Formula & Space group & Method & E_f [eV atom⁻¹] \\
\hline
PaSc2Tl3Te6 & C2/m & r2SCAN+rVV10 & -0.95 \\
C16H12Cl4N2 & P21/c & r2SCAN+rVV10 & -0.03 \\
Sn5In6Ca & Immm & r²SCAN & -0.04 \\
V2CoNi2O8 & Cmce & r2SCAN+U & -1.90 \\
Cu3RhLa2Ge4 & P-4m2 & r²SCAN & -0.63 \\
monoclinic InKRb2F6 & - & r²SCAN & -3.00 \\
SbP & C2 & r2SCAN+rVV10 & 0.15 \\
TaNiPdPt & I-4m2 & r²SCAN & -0.55 \\
Pt2BaSi2 & C2/c & r²SCAN & -1.04 \\
RhFeI6 & P-31m & r2SCAN+U+rVV10 & -0.27 \\
Sc4IrIn3 & P4/mmm & r²SCAN & -0.69 \\
Pd4NiSc5 & P4/mmm & r²SCAN & -0.82 \\
La5Ge2Sb2 & Cmce & r2SCAN+rVV10 & -1.17 \\
ZnPtPdSr2 & Imm2 & r²SCAN & -0.73 \\
SnHgRbTe3 & Cmcm & r2SCAN+rVV10 & -0.49 \\
InCr2F6 & C2 & r2SCAN+U & -2.62 \\
Ni6Fe5Mn & Cmmm & r²SCAN & -0.11 \\
RhBa4As & P21/c & r²SCAN & -0.61 \\
Al5Sc3 & Cmcm & r²SCAN & -0.46 \\
PaCe2K3S6 & C2/m & r2SCAN+rVV10 & -2.00 \\
HfCoIrIn & F-43m & r²SCAN & -0.57 \\
C12H34Cl2N2O2 & P-1 & r2SCAN+rVV10 & -0.33 \\
ThRb2CsI8 & P2/m & r2SCAN+rVV10 & -1.48 \\
La11Co4In9 & P2/m & r²SCAN & -0.46 \\
RaNpP2O8 & C2/c & r2SCAN+U & -3.13 \\
In5CoTi & P4/mmm & r²SCAN & -0.05 \\
In4Pd2Dy5 & Pbam & r²SCAN & -0.81 \\
Ni4Ti2HfSb4 & I-42m & r²SCAN & -0.64 \\
Ga6RhRuBa2 & Immm & r²SCAN & -0.55 \\
SnRh2Ca2 & C2/c & r²SCAN & -0.66 \\
NdRhH6 & R-3m & r²SCAN & -0.49 \\
ZnAcSbO5 & C2/c & r²SCAN & -2.35 \\